First-principles data

## m-hafnium(IV) oxide, Va$_{\mathrm{O}}$-Sn$_{\mathrm{Hf}}$ complex, on O bonded to 3 Hf at 2.08 Å on average, magnetization 1 μB per cell at charge +1 and 0 μB per cell at charge 0
r2SCAN meta-GGA results
remark: one charge is never the lowest (negative U); such values missed their lab check
full width at half maximum of the emission band at 0 K for electron capture at charge +1: 0.47 eV